Calculated properties

Within DFT (r2SCAN), a Rh dopant on a Hf site (Rh(Hf)) in monoclinic HfO2 (total spin moment of 0 μB in the -3 charge state and 1 μB in the -4 charge state, with a metastable structure in the -3 charge state) (remark: one charge is never the lowest (negative U); this method missed its lab check) is found to have a (3−/4−) transition level above the valence band of 3.86 eV and a (3−/4−) transition level below the conduction band of 0.72 eV.

Within DFT (r2SCAN), a Ni dopant on an Al site (Ni(Al)) in w-AlN (net spin moment: 2 μB for charge +1, 3 μB for charge 0) (remark: this method missed its lab check) is found to have a (+/0) donor level above the valence band of 0.09 eV and a (+/0) donor level below the conduction band of 4.81 eV.